{"formula": "trigonal NaAgSiF6", "sg": "P312, no. 149", "xc": "r2SCAN shifted to the HSE06 gap", "onset of direct absorption at 1 per μm [eV]": 6.35, "calculated onset above band gap [eV]": 1.24, "onset of direct absorption at 10 per μm [eV]": 8.73, "direct absorption at 589 nm [per μm]": 0.00, "efficiency of an ideal solar cell 0.5 μm thick by direct absorption [%]": 0.0}
{"formula": "hexagonal TaNbSe4", "sg": "P-6m2, no. 187", "xc": "r2SCAN+rVV10", "electron effective mass [m_e]": 2.30}
{"formula": "orthorhombic MnPd3Ge2", "sg": "Pnma, no. 62", "xc": "r2SCAN", "mean Bader basin volume (Mn) [Å³]": 11.3, "mean Bader basin volume (Pd) [Å³]": 16.7, "mean Bader basin volume (Ge) [Å³]": 14.4}
{"formula": "monoclinic TlCePdSe3", "sg": "P21/m, no. 11", "xc": "r2SCAN+rVV10", "mean Bader charge (Tl) [e]": 0.59, "mean Bader charge (Ce) [e]": 1.80, "mean Bader charge (Pd) [e]": 0.03, "mean Bader charge (Se) [e]": -0.81}